We ran DFT-r2SCAN on MgMoN2 (P63/mmc) and found that its donor level depth EC − ED (hydrogenic model) is 65.8 meV, its donor Bohr radius is 6.7 angstrom and its static dielectric constant for point-charge screening is 15.0.
When Sr2ZnMoO6 (I4/m) is calculated with DFT-r2SCAN, the donor level depth EC − ED (hydrogenic model) is 54.3 meV, the donor Bohr radius is 3.9 angstrom and the static dielectric constant for point-charge screening is 34.3.
When orthorhombic Fr3As2Cl9 (Pnma, No. 62) is calculated with r2SCAN+rVV10, the donor level depth EC − ED (hydrogenic model) is 62.48 meV, the donor Bohr radius is 7.7 angstrom and the static dielectric constant for point-charge screening is 16.8.
We ran DFT-r2SCAN on orthorhombic ZnAl2GeN4 (Pmn21, No. 31) and found that its donor level depth EC − ED (hydrogenic model) is 50.8 meV, its donor Bohr radius is 15.8 angstrom and its static dielectric constant for point-charge screening is 8.9.
We ran DFT-r2SCAN on rhombohedral ZnIn2SnO6 (R3, No. 146) and found that its donor level depth EC − ED (hydrogenic model) is 19.1 meV, its donor Bohr radius is 28.7 angstrom and its static dielectric constant for point-charge screening is 13.2.
When rhombohedral RbNdO2 (R-3m, No. 166) is calculated with DFT-r2SCAN, the donor level depth EC − ED (hydrogenic model) is 55.54 meV, the donor Bohr radius is 8.0 angstrom and the static dielectric constant for point-charge screening is 16.4.
When pyrite-type MgSe2 (Pa-3, No. 205) is calculated with r2SCAN+rVV10, the donor level depth EC − ED (hydrogenic model) is 111.9 meV, the donor Bohr radius is 6.5 angstrom and the static dielectric constant for point-charge screening is 9.9.
We ran r2SCAN+rVV10 on hexagonal zinc sulfide and found that its donor level depth EC − ED (hydrogenic model) is 42.5 meV, its donor Bohr radius is 20.4 angstrom and its static dielectric constant for point-charge screening is 8.3.